DFT results

compound & theory & result \\
\hline
Cl|Si1Ge2Si1|F at +2% strain with 25×10¹² electrons per cm² & Quantum ESPRESSO (PBE, charged gate) & Stark shift of the gap -13 meV; gate voltage 1.59 V; capacitance-equivalent thickness 1.63 nm \\
CN|Si1Ge1|H at −1% strain with 6×10¹² electrons per cm² & VASP (PBE, rigid bands) & Stark shift of the gap -62 meV; gate voltage -2.39 V; capacitance-equivalent thickness 1.80 nm \\
Br–Ge$_2$–CH₃ slab at −2.5% strain and an electron doping level of 1.2×10¹³ cm⁻² & our DFT code (LDA, charged gate) & Stark shift of the gap 18 meV; capacitance-equivalent thickness 1.76 nm \\
H|Ge1Si2|H at +1.5% strain with 15×10¹² electrons per cm² & VASP (PBE, rigid bands) & Stark shift of the gap 86 meV; gate voltage 1.94 V; capacitance-equivalent thickness 1.71 nm \\